r2SCAN run on InSb (space group F-43m) doped with 4.5×10²⁰ cm⁻³ Zn occupying 3.12% of the In sublattice, neutral dopant repeated periodically, cell clamped at the dopant-free r2SCAN+rVV10 lattice, SO coupling ignored (remark: not checked against measurements) finished: E_V − E_F = 0.196 eV, E_CBM − E_F = 0.311 eV
DD-r²SCAN run on HfO2 [Pca21], Sr on Hf's site, net spin 1 μB at charge -1 and 0 μB at charge -2 (remark: one charge is never the lowest (negative U); from an extrapolated curve; such barriers missed their lab check, and real ones can be far lower) finished: classical barrier for electron capture at charge state -1 (configuration-coordinate diagram) = 1.77 eV, Marcus barrier for electron capture in charge state -1 = 2.48 eV, classical hole trapping barrier from configuration-coordinate potential energy curves, defect charge -2 before capture = 0.01 eV, Marcus-theory energy barrier to hole capture, initial charge -2 = 0.00 eV